Calculated properties

cubic mercuric fluoride, (110) slab, 9.8 Å thick film
functional: HSE06
calculated energy band gap: 2.86 eV

L12 Cu3Zn, (111) slab, 8.4 Å thick film
functional: PBEsol
E_vac − EF: 4.87 eV

Cd4HgZn3Se8 (cadmium mercury zinc selenide) in No. 156, Se-site Sb (site 4 of 8), substituted fraction x = 1/24
functional: r2SCAN
length of lattice vector a: 4.202 Å
c-axis lattice parameter: 28.05 Å
average nearest-neighbor distance at the 4-coordinate dopant site: 2.697 Å
atomic volume change ΔΩ/Ω0: 0.803 %

BeHg4SSe3Te in No. 5
functional: r2SCAN
mean nearest-neighbour (NN) distance of tellurium for a coordination number of 4: 2.736 Å
mean nearest-neighbour (NN) distance of sulfur for a coordination number of 4: 2.494 Å

Cu2Ge (copper germanide) in No. 129, neutral Ge self-interstitial, simulation box of 24 atoms
functional: r2SCAN
max. displacement of host atoms: 2.100 Å

intermetallic LaScAl2 in No. 225, Sc-site Y, substituted fraction x = 1/8
functional: r2SCAN
length of lattice vector a: 7.222 Å
average nearest-neighbor distance at the 8-coordinate dopant site: 3.174 Å
atomic volume change ΔΩ/Ω0: 1.204 %

Y2CoZn in Fm-3m, (110) surface, 4.8 Å film
functional: r2SCAN+rVV10
remark: doubtful: it includes the strain energy of another functional's geometry
γ_surf: 1.18 J/m²

CLa5S4 in No. 87, (110) slab, 6.4 Å thick film
functional: r2SCAN
E_vac − EF: 2.34 eV